## rocksalt MgO, Pt at the Mg position (Pt_{Mg}), charge +1, spin 1/2, about D4h symmetry, nucleus: Mg with 6 O at 2.07 to 2.15 Å, 3.01 Å from the atom with the most spin, mean of 8 alike
r²SCAN on HSE06 geometries results
remark: the isotropic part lacks core polarization
isotropic hyperfine constant a(²⁵Mg): 0.65 MHz
anisotropic ²⁵Mg hyperfine coupling constant b (A∥ = a + 2b): -0.11 MHz